Within HSE06 hybrid DFT, a Si dangling bond (backed by three Si, a centre of the Pb family) near the interface of SiO2 on Si0.75Ge0.25(110) strained to the silicon lattice (0.7 Å into the Si0.75Ge0.25 from interface 2, total charge 0, reaction: Si• + HF → Si-F + H) (remark: one path at one site in one model; the released atom ends up bonded, not free; not checked against measurements) is found to have a formation energy of the initial state from the neutral dangling bond and gas-phase HF of 0.45 eV, an apparent activation energy relative to the separated neutral dangling bond and gas-phase HF of 1.46 eV and an E_FS relative to neutral DB + HF(g) of 0.27 eV.

Within HISS, a Si dangling bond (backed by two Si and one O) near the interface of HfO2/SiO2 on Si(001) (model 2) (0.5 Å into the Si from interface 1, the upper (001) face of Si against SiO2, total charge 0, reaction: Si• + HF → Si-F + H) (remark: one path at one site in one model; the released atom ends up bonded, not free; an end point may not be fully relaxed; the reactants have a lower arrangement; not checked against measurements) is found to have a formation energy of the initial state from the neutral dangling bond and gas-phase HF of -0.20 eV.